Computed values

1. Ba2O6ScTa in P4/mmm: PBEsol (remark: doubtful) hole mass (harmonic mean over directions) 1.629 m_e
2. S4SnW in P-6m2: LAK (remark: doubtful: the gap is so narrow that the bands may be inverted) hole mass (harmonic mean over directions) 0.782 m_e
3. HfPtSe4 in P21/m: LDA hole mass (harmonic mean over directions) 0.582 m_e
4. Al3Ga2InP6 in Pm, +1.5% biaxial strain parallel to (010): GLLB-SC hole mass (harmonic mean over directions) 0.363 m_e
5. Mg3SeTe2 in P63mc: GLLB-SC hole mass (harmonic mean over directions) 0.718 m_e
6. MgZn4S5 in Cm, on the lattice of CdZn4S5: r²SCAN hole mass (harmonic mean over directions) 0.516 m_e
7. BiO4S4ScTa2, sheet: PBEsol hole mass (harmonic mean over directions) 0.492 m_e
8. InN7Sc4Y2 in Cm, -1.5% [100] uniaxial strain: LDA hole mass (harmonic mean over directions) 0.507 m_e, energy relative to the unstrained cell 2.829 meV/atom, uniaxial stress, positive in tension -4.995 GPa
9. O8SiTiZr2 in Cmmm, uniaxial [100] strain of -3%, laterally clamped: PBEsol hole mass (harmonic mean over directions) 1.876 m_e
10. KMgP in P4/nmm: r²SCAN (remark: doubtful) hole mass (harmonic mean over directions) 0.788 m_e
11. strontium zirconium trioxide (SrZrO3) in Pm-3m, cell parameters taken from SrTiO3: LAK (remark: doubtful) hole mass (harmonic mean over directions) 0.575 m_e
12. Ba2HgMgO4 in P4/mmm: optB88-vdW hole mass (harmonic mean over directions) 1.716 m_e